With PET-MAD-S 1.6 (machine-learned potential), we obtain for Sr2Sn2SeS3 (space group I4/mmm) an elastic constant C44 of 18.68 GPa, a Poisson's ratio (Hill average) of 0.265, a longitudinal speed of sound in a polycrystal of 4.486 km/s, a transverse speed of sound in a polycrystal of 2.538 km/s and an elastic Debye temperature of 280.5 K.